## thermal ALD of Pt on Pt(111) using Pt(acac)2 and O3, doses: 10 Pa for 2 s then 100 Pa for 10 s, with 5 s purges, acac: acetylacetonate
a mean-field microkinetic model on rev-vdW-DF2 (worse than guessing on published processes) results
remark: this model missed its lab check; the model has no sink for the precursor's carbon, so any that stays limits growth; saturation is unsure, as dense layers rebuild the surface; no growth of Pt, with solid PtO2 favoured; that may be false, as this functional puts deposition too far uphill
net Pt growth per cycle at 100 °C: 0.014 atoms/nm²